Calculated properties

Task: estimate the BEEF-vdW result for the (100) surface of LaPtGa2Al [Imm2] (4.3 Å film).
Answer: E_vac − E_F 4.12 eV

Q: What does DFT-r2SCAN give for the (001) surface of RuNiGeSi [P21] (13.9 Å film)?
A: The average DOS within approximately ±0.2 eV of the Fermi level is 0.336 states/eV per atom.

Q: What does DFT-r2SCAN give for a neutral vacancy on the Np sublattice in NpOSe [P4/nmm] (24-atom cell)?
A: The total spin moment per cell is 17.9 μB and the largest on-site spin moment is 2.927 μB.

Task: estimate the BLYP+D3 result for the TlRbS(11-20) surface [P3m1] (4.3 Å film) (remark: doubtful: it includes the strain energy of another functional's geometry).
Answer: surface energy γ 0.38 J m-2

Task: estimate the DD-RSH-CAM result for a Si substitutional on Al (site 3 of 3) in Al6GaN7 [Imm2] (8.33% Si) (remark: doubtful).
Answer: total spin moment per cell 0.037 μB and largest on-site spin moment 0.002 μB

Task: estimate the DFT-HSE06 result for Al6Ga12O2N13As3 [P3] (far pair).
Answer: average DOS within approximately ±0.4 eV of the Fermi level 0.072 states/eV per atom

Task: estimate the AM05 result for the (10-10) surface of CrRhAs [P-62m] (11.1 Å film) (remark: not the ground state).
Answer: average DOS within approximately ±0.2 eV of the Fermi level 0.829 states/eV per atom, spin polarisation near the Fermi level 39.59 % and largest on-site spin moment 3.658 μB

Q: What does DFT-r2SCAN give for orthorhombic InS?
A: The theoretical E_gap is 1.79 eV.
In experiments on InS (Pnnm), the band gap is 2.07 eV (β, orthorhombic, indirect).

Q: What does DFT-PBEsol give for the (100) surface of Fe4Ni5 [I4/mmm] (3.8 Å film)?
A: The magnetic moment per atom is 1.60 μ_B/atom.

Q: What does SCAN+rVV10 give for I substituting for Se in 1T-HfSe2 [P-3m1] (1 in 18)?
A: The ΔE_sub is 0.57 eV.

Task: estimate the DFT-PBEsol result for MgSc4Al5 [P4/mmm].
Answer: lowest optical-branch frequency at the BZ center (negative for an imaginary mode) 84.92 cm^-1

Q: What does DFT-PBEsol give for Co2Pt5Ni5 [C2/m]?
A: The average DOS within approximately ±0.4 eV of the Fermi level is 1.304 states/eV per atom, the spin polarisation near the Fermi level is -37.76 % and the largest on-site spin moment is 1.897 μB.

Q: What does DFT-r2SCAN give for the ZrHf3CN2(11-20) surface [R3m] (4.8 Å film)?
A: The average DOS within approximately ±0.2 eV of the Fermi level is 0.548 states/eV per atom.

Q: What does DFT-HSE06 give for Co substituting for Li in LiSc2NbO6 [R3] (1 in 4)?
A: The a-axis length is 5.273 Å, the cell parameter along the c axis is 14.39 Å, the ⟨d_NN⟩ (dopant site, 3-fold coordination) is 2.202 Å and the change in average atomic volume is -0.103 %.

Q: What does DFT-HSE06 give for B4PAsSb2 [I-42m]?
A: The theoretical largest energy gap near the Fermi level is 1.351 eV and the theoretical occupied-unoccupied gap is 1.351 eV.

Task: estimate the DFT-HSE06 result for the SnNiBaGe2(100) surface [I4mm] (4.6 Å film) (remark: doubtful: it includes the strain energy of another functional's geometry).
Answer: surface energy γ 0.69 J m-2